Simulation summary

- In-Ga-O in the amorphous phase (In:Ga at. ratio 1:5), O atom (bonded to 3 Ga; 3.80 Å from the defect) at interstitial H (charge -1; as a hydroxyl; nearest metals Ga at 2.5 Å, Ga at 2.5 Å, Ga at 2.7 Å, Ga at 3.0 Å and Ga at 3.1 Å): r2SCAN (remark: not checked against measurements; a learned potential made the glass; metals trap two of the electrons, and in HSE06 such forms are almost never as stable as charge +1; includes a lasting rearrangement of the glass; without the cell's charged background, about 0.2 eV higher per unit of positive charge; with the core hole its sign may differ) O 1s binding energy shift in the initial-state approximation, relative to the O mean in the pristine film -0.13 eV, defect-induced initial-state shift in the O 1s binding energy of the same atom 0.00 eV
- gaseous Te(CF3)Cl, name: chloro(trifluoromethyl)tellurium: binary-encounter-Bethe (BEB) theory on Hartree-Fock orbitals with an ωB97M-V threshold (remark: not checked against measurements) peak total electron-impact ionisation cross-section 11.2 Å², electron energy at the ionization cross section maximum 83 eV
- otherwise H-covered Si(110), reaction SiH2CH3* → SiH* + CH4(g) (elimination from an adsorbed fragment; the group's CH3 leaves with one of its own H atoms) at two bonded surface atoms (Ge-SiH2CH3 and Ge-H), 1.25 nm² cell: r2SCAN+rVV10 R(C-H) in the transition-state geometry, new bond 1.52 Å, R(Si-C) in the transition-state geometry, bond broken 2.28 Å, R(Si-H) in the transition-state geometry, bond broken 1.52 Å, lower bound on the magnitude of the imaginary frequency at the transition state 1172 cm^-1
- cobalt cluster containing 2 atoms, supported on silver(111), lowest-energy isomer identified, without surface reaction: r2SCAN+rVV10 (remark: this method missed its lab check) average adatom–adatom binding energy per atom of the cluster, isolated-adatom reference (positive = attractive) 0.22 eV, adatom detachment energy (one atom, final state an isolated adatom) 0.44 eV, cluster binding energy per atom with respect to atoms in vacuum (> 0 if bound) 2.83 eV
- atomic silicon adsorbed on RhAl(110) exposing both Al and Rh atoms: rev-vdW-DF2 minimum adsorbate–surface Si–Rh distance 2.30 Å, minimum adsorbate–surface Si–Al distance 2.82 Å
- a shorted capacitor of tetragonal (P4mm) PbTiO3 (001) between RuO2-ended SrRuO3(001) electrodes, 13 cation planes thick, ending in PbO, cubic perovskite SrRuO3 strained to fit the film, abrupt single-domain model, at the interface that the polarization points away from: r2SCAN+rVV10 (remark: not checked against measurements) number of contacts from film O to electrode Ru, normalized by interface area 6.6 per nm², minimum O(film)–Ru(electrode) interatomic distance d_min 1.95 Å, mean contact distance between the film's oxygen and the electrode's ruthenium atoms 1.95 Å
- third transition state in the aqueous cleavage of the Si-O bond of SiF3-OSi(OH)3 (a cluster model of SiO2) by HF2⁻ with NH4⁺, 3 further explicit waters, etchant at 1 mol/L, its parts already together, associative path; at this point: H transfer: B3LYP-D4/C-PCM d(Si–O) for the bond to the leaving group 1.882 Å, magnitude of the unstable-mode frequency 564 cm^-1
- alpha-quartz silica, Pt dopant on a Si site (Pt_Si), charge 0, spin 1, about C2 symmetry, nucleus: O with 1 Si at 1.62 Å and 1 Pt at 1.87 Å, 1.87 Å from the atom with the most spin, mean of 2 alike: r2SCAN on HSE06 geometries ¹⁷O nuclear quadrupole coupling e²Qq/h -5.86 MHz, spin density integrated over the atom's Voronoi cell 0.230 electrons
- gas-phase dissociation HfCp(OH)⁻ → HfCp⁻ + OH: ωB97M-V//ωB97X-D3(BJ) (remark: not checked against measurements) 0 K dissociation energy 5.71 eV
- H2O impurity (one molecule, intact or as two OH) in amorphous 4:1:1 In-Ga-Zn oxide, at a site beside a void where it rests at charge 0 as two hydroxyls, with O bonded to Ga at 1.86 Å, In at 2.19 Å, and O bonded to Zn at 2.10 Å, In at 2.25 Å, In at 2.27 Å: HISS (remark: a learned potential made the glass; not checked against measurements, and a related check on crystals missed; one site in one model) reaction energy for dissociation of the molecule into two hydroxyls -0.77 eV
- gaseous YBr: r2SCAN-D4//PBE0-D3(BJ) singlet–triplet gap, E(triplet) − E(singlet) 22.4 kJ mol⁻¹
- zinc-blende InAs [F-43m], C on In's site: DD-RSH-CAM (remark: this charge state isn't settled) nearest-neighbor C-As distance (charge state +1) 2.11 Å, carbon displacement from the lattice site in the +1 charge state 0.04 Å
- hydrogen interstitial (H_i) in low-density amorphous InGaZnO4, density 5.24 g/cc, mean over O sites whose first shell is 2 Ga + 1 Zn: r2SCAN (remark: a learned potential made the glass; not checked against measurements) site energy relative to the O-site mean in charge state +1 0.07 eV
- Ge(100)-(2×1):H with one H bonded to each Ge of every dimer, gain peak (mostly the rock of CH3 bonded to N; the highest in wavenumber of 3 such) in the infrared difference spectrum (after less before, reacting groups only, field normal to the surface, 20 cm-1 line width) of the step Ge-H* + Hf(NMe2)4 → Ge-Hf(NMe2)3* + HNMe2, supercell cross-section 1.3 nm²: r2SCAN+rVV10 (remark: the product may have lower forms) harmonic vibrational frequency 1287 cm^-1
- SrPb3 [No. 221], r²SCAN geometry: HSE06 (remark: the lattice has imaginary phonons at 295 K in one or more functionals) product of bulk resistivity and electron mean free path, ρ₀λ, for constant mean free path 24.7 ×10⁻¹⁶ Ω m²
- wurtzite zinc oxide [No. 186], vacancy–Al defect pair (V_Zn–Al_Zn), lowest-energy structure taken separately for each charge: r2SCAN (remark: not checked against measurements) P_min (q = -1, EF at VBM), lowest principal value of the elastic dipole tensor Pij (P > 0 for expansion) -4.6 eV, middle principal elastic dipole moment at charge -1, Fermi level at VBM (sign convention: positive expands the crystal) -4.0 eV, maximum principal elastic dipole, charge -1, EF − E_VBM = 0 (positive for expansion) -2.8 eV
- second transition state in the aqueous cleavage of the Si-Si bond of Si(SiH3)2(OH)-SiH3 (a cluster model of silicon) by OH⁻, 3 further explicit waters, etchant at 1 mol/L, associative path; at this point: Si-Si breaks: ωB97M-V/SMD//B3LYP-D4 WBI(Si–Si_leaving) 0.07, IAO partial charge of the central Si 1.06 e, IAO charge on the leaving Si -0.28 e
- clean TiN (100) facet, inhibitor layer of benzotriazole (bound by benzotriazole → C6H4N3* + ½ H2), simulation cell cross-section 1.78 nm²: rev-vdW-DF2//r2SCAN+rVV10 (remark: r2SCAN+rVV10 missed its lab check on layers' densities and losses; its electronic state is in doubt) differential reaction energy per molecule between coverages of 0 and 0.6 nm⁻² -1.88 eV, differential reaction energy per molecule between coverages of 0.6 and 1.1 nm⁻² -1.98 eV, differential reaction energy per molecule between coverages of 1.1 and 1.7 nm⁻² -1.94 eV, differential reaction energy per molecule between coverages of 1.7 and 2.2 nm⁻² -1.96 eV, differential reaction energy per molecule between coverages of 2.2 and 2.8 nm⁻² -2.02 eV, differential reaction energy per molecule between coverages of 2.8 and 3.4 nm⁻² -1.93 eV
- amorphous mixed oxide of indium, gallium and zinc in the atomic proportions 1:3:2, Zn atom (bonded to 4 O; to 3 O without the defect; 3.06 Å from the defect) at an O vacancy (charge 0; the missing O was bonded to 3 In and 1 Ga; nearest metals Ga at 1.7 Å, In at 2.2 Å, In at 2.5 Å, In at 2.6 Å and Zn at 3.1 Å): LAK on r2SCAN geometries (remark: such values missed their lab check; a learned potential made the glass) electric quadrupole interaction constant C_Q(⁶⁷Zn) 21.3 MHz
- bare NiSi (010) substrate (Pnma axes, b < a, c), O atom (bonded to 2 Si of the surface) of reacted RuO4 (split into O3Ru (on Ni and Si) and O (on Si)), adsorption density 0.89 nm⁻²: r2SCAN+rVV10 (remark: the thin slab distorts; the surface is metastable, as it has a lower form; other products may be lower) adsorbate–surface O–Si bond length 1.69 Å, perpendicular height above the outermost heavy atom of the adsorbate-free substrate 1.4 Å
- half-Heusler MgCuSb, r²SCAN geometry: r2SCAN + Boltzmann transport with a constant relaxation time (remark: this method missed its lab check on Hall coefficients for a constant mean free path) ordinary Hall coefficient for ωcτ ≪ 1 at 295 K (RH < 0 for electrons) 12.4 ×10⁻¹⁰ m³/C
- amorphous In-Ga oxide (In:Ga = 3:1), O atom (neighbours Ga at 1.86 Å (which has 4 O), Ga at 1.90 Å (4 O), In at 2.14 Å (6 O)), defect-free, quenched sample 1: r2SCAN ΔSCF (remark: not checked against measurements; a learned potential made the glass) O 1s binding energy relative to the average for oxygen in the defect-free film 0.41 eV
- polar orthorhombic (Pca21) Hf0.5Zr0.5O2 with Ca on 3.12% of the cation sites and compensating vacancies on 1.56% of the O sites, (001) film at -1% biaxial strain, one quasi-random Zr16Hf15CaO63 cell, uniform polarization reversal with oxygen crossing the cation planes, through Pbcm: r2SCAN+rVV10 average anion displacement relative to the cations 0.695 Å, effective charge per anion over the polarization reversal path -1.98 e
- the gas-phase dissociative ionization e⁻ + GaH2(SMe) → GaH(SMe) + H⁺ + 2 e⁻: ωB97M-V//ωB97X-D3(BJ) (remark: not checked against measurements) Eth (thermochemical, 0 K) 16.82 eV